ZnNiLa2O6 (C2/m), neutral missing lanthanum atom, 40-site supercell
functional: r²SCAN
remark: doubtful
calculated widest band gap in the vicinity of the Fermi level: 0.702 eV

Sn2Ti6O (P-3m1), (0001) surface plane, 9.4 Å thick film
functional: PBEsol
work function Φ: 4.39 eV

Rh5Y4Ca (P4/mmm)
functional: PBEsol
DOS within ~0.2 eV of E_F: 0.442 states/eV per atom

Cr2Co3Ir3 (Fmmm)
functional: r²SCAN
remark: doubtful
DOS within ~0.4 eV of E_F: 0.793 states/eV per atom
spin polarisation of the electronic states near the Fermi level: -53.24 %
Hill shear modulus: 142.8 GPa
modulus of elasticity (Hill average): 355.2 GPa
maximum atom-resolved spin moment: 2.866 Bohr magnetons
isotropic Poisson ratio (VRH): 0.244

In2NiPt3La2 (P3m1), neutral nickel antisite on the platinum site (next to 3 In, 4 La, 1 Ni and 3 Pt), supercell size: 32 atoms, reference: pure elements
functional: HSE06
remark: doubtful: it includes the strain energy of another functional's geometry
formation energy: 1.35 eV

CuAgF6 (R-3), (10-10) surface plane, 4.5 Å thick film
functional: optPBE-vdW
total magnetic moment per atom: 0.00 μ_B/atom

CrB-type VB, (100) surface plane, 9.0 Å thick film
functional: r²SCAN
mean nearest-neighbour distance: 1.965 Å
film thickness (nucleus to nucleus): 7.438 Å
minimum distance between any two atoms: 1.714 Å

Zn2Ca3Sr (P4mm), (110) surface plane, 7.9 Å thick film
functional: HISS
remark: doubtful
DOS within ~0.2 eV of E_F: 0.710 states/eV per atom